An ordered monolayer of the carboxylic acid C19H38O2 (R-COOH → RCOO* + ½ H2, R = octadecyl) on uncoated beta-Mo$_2$N(001) (5.54 molecules per nm², 1 per cell) was studied in optB88-vdW on rev-vdW-DF2 geometries (remark: not checked against measurements; r2SCAN+rVV10's magnetism here may be an artefact; noisy by about 0.05 eV), where its work function Φ of the uncoated substrate equals 4.15 eV.
Within detailed balance with unit sticking on RPBE//rev-vdW-DF2, CHCCHCHCHO adsorbed on Pt(111) (remark: the same calculation in rev-vdW-DF2 missed its lab check on binding energies) is found to have a common logarithm of the desorption rate coefficient k$_{des}$ in s⁻¹ at 200 °C of 5.4, a common logarithm of the desorption rate coefficient k$_{des}$ in s⁻¹ at 300 °C of 8.0 and a common logarithm of the desorption rate coefficient k$_{des}$ in s⁻¹ at 400 °C of 9.8.
Within optB88-vdW//rev-vdW-DF2, the reaction Ti(N(CH3)2)2Cl* → Ti(N(CH3)2)Cl* + N(CH3)2* on N/Ti-terminated TiN(100) (remark: this method puts whole depositions too far uphill) is found to have a reaction energy relative to isolated adsorbed species, without coadsorbate interactions of 0.86 eV.
A H–Cl defect pair ($\mathrm{H_{i}}$–$\mathrm{Cl_{Se}}$) in ZnSe (in its lowest form at each charge) was studied in r²SCAN (remark: not checked against measurements), where its relaxation volume ΔV$_{rel}$ of the 0 charge state equals 4.6 Å³, its lowest (most negative or least positive) strain derivative of the formation energy among defect orientations, (001) biaxial tension, q = 0 equals -46 meV/%, its largest (most positive or least negative) strain derivative of the formation energy among defect orientations, (001) biaxial tension, q = 0 equals 46 meV/%, its minimum ∂E$_{form}$/∂ε over orientations, uniaxial tension along [110] with lateral relaxation, charge state 0 equals -23 meV/% and its rate of change of the formation energy with uniaxial-stress tensile strain along [110], q = 0, highest value over orientations equals 52 meV/%.